Computed values

amorphous In-Ga mixed oxide with a molar In-to-Ga ratio of 1:5, Ga atom (bonded to 4 O; 2.65 Å from the defect) at interstitial H (charge -1; as a hydroxyl; nearest metals Ga at 2.3 Å, Ga at 2.7 Å, Ga at 2.7 Å, Ga at 2.7 Å and In at 2.8 Å)
functional: LAK on r²SCAN geometries
remark: such values missed their lab check; a learned potential made the glass; metals trap two of the electrons, and in HSE06 such forms are almost never as stable as charge +1; includes a lasting rearrangement of the glass; the sign means little, as η is near 1
⁷¹Ga QCC (C_Q): -10.2 MHz

gas-phase reaction e + GeCl3(NCO) → GeCl2(NCO) + Cl⁺ + 2e
functional: CCSD(T)//ωB97X-D3(BJ)
remark: not checked against measurements
thermochemical threshold at 0 K: 16.82 eV

Pca2₁ ZrO2 with Zn on 6.25% and W on 6.25% of the cation sites, zero external stress, random alloy modelled by one Zr28Zn2W2O64 SQS
functional: PBEsol
remark: not checked against measurements
a-axis lattice constant: 5.250 Å
unit-cell parameter b: 5.029 Å
c-axis lattice parameter: 5.060 Å

clean (110) surface of tungsten, surface W atom (bonded to 10 W, and to C of the adsorbate; 0.1 Å below the adsorbate-free surface's top heavy atom; one of 2 alike) beside intact adsorbed RuCpEt(CO)2, at a coverage of 0.88/nm²
functional: r²SCAN ΔSCF on r²SCAN+rVV10 geometries
remark: its lab check passed, but had no case like this
binding energy of the W 4f7/2 photoemission line (zero at the Fermi level, calibrated using one measured line): 30.98 eV
EB(W 4f7/2) − EB(substrate W 4f7/2): -0.41 eV
initial-state contribution to the W 4f7/2 core-level shift relative to the substrate peak: -0.35 eV
W 4f7/2 final-state shift vs. the substrate line: -0.06 eV

encounter complex in the gas-phase protolytic reaction of WBr5 with H2O2 yielding W(OOH)Br4 and HBr, S = 1/2
functional: ωB97X-D3(BJ)
H-Br bond distance (bond that forms during the reaction): 2.38 Å
Mayer bond order of the H–Br bond formed in the reaction: 0.07

bare Re(0001), reaction H2 → H* + H* (dissociative adsorption), 1.05 nm² cell
functional: r²SCAN+rVV10
remark: not checked against measurements
precursor-state adsorption energy before reaction (negative = bound): -0.59 eV
product energy referenced to the separated reactants: -1.71 eV

initially bare NiAl(110), after adsorbing 17.3 F per nm², removal of one surface atom as AlF3(g), 0.92 nm² cell
functional: r²SCAN+rVV10
remark: not checked against measurements; a rebuilt layer, which a real surface needn't reach; an upper bound
energy of removal at the most favourable site found, using surface ligands where any are needed: 3.45 eV

α-cristobalite SiO2(101) slab bearing 4.9 single silanols (≡Si-OH) per square nanometer of surface, band of the O-H stretch of weakly hydrogen-bonded OH bonded to Si (the higher in wavenumber of 2 such; 3 modes per cell) at the reacting site before the step O-HfCl3* + Me2NNH2 → O-HfCl2(NHNMe2)* + HCl (earlier: HfCl4 binds at O-H and loses Cl as HCl), A_cell = 1.6 nm²
functional: rev-vdW-DF2
average length of the stretching bonds: 0.975 Å